At the r²SCAN+rVV10 level, one HF molecule in fluorosilicate glass (SiOF) with 7% F (modelled as Si36F8O68) (at one cell's bottleneck, in a ring of 8 Si and 8 O atoms, centred 2.23 Å from the nearest atom of the undisturbed glass, closest contact H to O 1.76 Å) (remark: not checked against measurements; the glass is a bond-switching model) shows a barrier to permeation (highest point of the easiest path through the glass, relative to the free gas) of -0.14 eV, a barrier to diffusion (highest point of the easiest path through the glass, relative to the lowest site) of 0.34 eV and a zero-point correction to the barrier to permeation of 0.08 eV.

According to DFT-HSE06, an O atom (bonded to 1 Ga at 1.86 Å, 1 Zn at 1.99 Å and 2 In at 2.20 to 2.25 Å; 1.7 Å into the amorphous In3GaZn2O8 from the interface) in a stack of amorphous HfO2 on amorphous In3GaZn2O8 (remark: one small model of the interface) has an intrinsic-atomic-orbital (IAO) charge of O (ground state) of -0.92 e.

At the DFT-r2SCAN level, As on O's site in monoclinic HfO2 (space group P21/c) (on the O site with 3 Hf neighbours at a mean 2.08 Å, net spin 0 μB at charge +1 and 1 μB at charge 0) (remark: it has rearranged away from the named sites; a lower electronic state was found; one charge is never the lowest (negative U); such energies were too low in their lab check) shows a vertical emission energy if radiative (electron capture at charge +1) of 0.16 eV and a vertical photoionization energy (electron release from charge 0) of 3.37 eV.

According to scalar-relativistic MP2, an isolated system of one neutral cadmium atom and one neutral osmium atom (lowest-energy electronic solution found, classical scattering integral over the repulsive part of the pair potential, energy as E_CM) (remark: not checked against measurements) has a momentum-transfer cross section (at 100 eV) of 5.45 Å² and a momentum-transfer cross section (at 300 eV) of 3.53 Å².

At the DFT-HSE06 level, Ge substituting for Al (Ge_Al) in AlSb (space group No. 216) (net charge +1 e) (remark: its small supercell probably lowers the symmetry) shows an on-site force constant of Ge (softest direction) of 9.7 eV/Å², an on-site force constant of Ge (intermediate direction) of 9.8 eV/Å² and an on-site force constant of Ge (stiffest direction) of 9.8 eV/Å².

At the harmonic transition-state theory on optB88-vdW//rev-vdW-DF2 level, the conversion of adsorbed RhCl(PF3)2 and adsorbed AlCl2 into adsorbed Rh(PF3)2 and adsorbed AlCl3 on Al/Rh-terminated RhAl(110) (remark: the same calculation in rev-vdW-DF2 missed its lab check on barriers; a lower minimum lies just before the saddle) shows a log10 of the forward rate constant in s⁻¹ (200 °C, per site at unit coverages) of 13.0, a log10 of the forward rate constant in s⁻¹ (300 °C, per site at unit coverages) of 13.0 and a log10 of the forward rate constant in s⁻¹ (400 °C, per site at unit coverages) of 12.9.

According to r²SCAN on r²SCAN+rVV10 geometries, a surface W atom (bonded to 10 W, and to Ga and C of the adsorbate; 0.1 Å above the adsorbate-free surface's top heavy atom) beside reacted GaEt3 (split into C4H10Ga (on W) and C2H5 (on W)) on bare W(110) (coverage 0.88 per nm²) (remark: other products may be lower) has a Bader charge of W (ground state) of 0.13 e and a Bader charge of W (with the core hole, counting its charge) of -0.46 e.

At the r²SCAN + a Boltzmann size-effect model level, Mo2CoB2 (space group No. 71) (J ∥ [1-10] on (111), single crystal, Fuchs-Sondheimer-type diffuse surfaces with p = 0) (remark: not checked against measurements; its bulk resistivity comes from a calculation that missed its lab check) shows a thin-film resistivity at 295 K (5 nm thick) of 25.6 μΩ cm, a thin-film resistivity at 295 K (10 nm thick) of 21.4 μΩ cm and a thin-film resistivity at 295 K (20 nm thick) of 19.2 μΩ cm.

According to ωB97X-D3(BJ), gaseous GeH3Br⁻ (doublet, anion of: bromogermane) has a largest H-Ge-H angle of 105 degrees.

According to DFT-HSE06, an Al atom (bonded to 1 H at 1.66 Å and 5 O at 1.84 to 2.23 Å; bonded to the added H; 2.0 Å into the amorphous Al2O3 from the interface) at interstitial H (charge -1; 1.5 Å into the amorphous Al2O3 from the interface) in a stack of amorphous Al2O3 on an amorphous SiO2 substrate (remark: one small model of the interface) has an intrinsic-atomic-orbital (IAO) charge of Al (ground state) of 1.19 e.

At the DFT-r2SCAN level, a Zn atom (neighbours O at 1.91 and 1.94 Å; H at 1.67 and 1.70 Å; nearest metal Zn at 2.79 Å; 1.67 Å from the defect) at an O vacancy holding two H (charge +1; as two H on metals; the missing O was bonded to 4 Zn; nearest metals Zn at 1.7 Å, Zn at 2.0 Å, Zn at 2.5 Å, Zn at 3.2 Å and Zn at 3.5 Å) in amorphous In-Zn mixed oxide with a molar In-to-Zn ratio of 1:3 (remark: a learned potential made the glass; the structure isn't a minimum in HSE06; this form is never the stable one in HSE06) shows a net s spin on the atom (in its PAW sphere) of -0.001 electrons, a net p spin on the atom (in its PAW sphere) of 0.027 electrons and a net d spin on the atom (in its PAW sphere) of 0.030 electrons.

According to ωB97M-V/SMD//B3LYP-D4, the aqueous cleavage of the Ge-Si bond of GeH2(SiH3)-SiH3 (a cluster model of SiGe) by acid hydrolysis with H3O⁺ (3 further explicit waters, etchant at 1 mol/L, direct path with no adduct) (remark: this method missed its lab check; ωB97M-V's barriers for Ge and SiGe are far above those from measured etch rates) has a Gibbs energy barrier at 25 °C (largest rise from the reactants or any minimum reached first) of 204.9 kJ/mol, a log10 of the Eyring rate per bond in s⁻¹ (25 °C, 1 mol/L of etchant) of -23.1 and a log10 of the second-order Eyring rate constant per bond in L mol⁻¹ s⁻¹ (25 °C, dilute limit) of -23.1.

At the PBE0-D3(BJ)/SMD//B3LYP-D4 level, Si–Si bond rupture in aqueous medium with HF2⁻ as the etching species (silicon represented by the cluster SiH(SiH3)(OH)–SiH3) (microsolvated by 3 extra waters, 1 mol/L etchant, associative route) (remark: this method missed its lab check; the change with temperature is unreliable) shows a log10 of the Eyring rate per bond in s⁻¹ (80 °C, 1 mol/L of etchant) of 1.6.

At the RPBE ΔSCF on r²SCAN+rVV10 geometries level, an N atom (bonded to 2 C and Sn; one of 2 alike) of intact adsorbed Sn(NMe2)4 on Ir(111) surface with a 1/4 ML (2×2) oxygen overlayer in fcc hollow sites (adsorption density 0.98 nm⁻²) (remark: not checked against measurements; partly dissociated, with a bond stretched by over 18%) shows a core-level N 1s binding-energy shift (relative to N bonded to 2 C and Sn in gaseous Sn(NMe2)4, after adding the adsorbate-free surface's work function) of -0.52 eV.

According to ωB97M-V//ωB97X-D3(BJ), the gas-phase ion-pair formation e⁻ + SeOBr2 → SeBr2⁺ + O⁻ + e⁻ (remark: not checked against measurements) has a thermochemical threshold energy at 0 K of 10.87 eV.

At the r²SCAN+rVV10 level, polar orthorhombic ZrO2 containing Sn on 6.25% of cation sites and uncompensated V_O on 3.12% of O sites (unstressed, one Zr30Sn2O62 SQS, uniform polarization inversion, SA-type oxygen displacement across the cation planes, Pbcm structure on the path) shows a volume per cation site (at the transition state) of 33.18 Å³ and a calculated band gap (at the transition state) of 2.97 eV.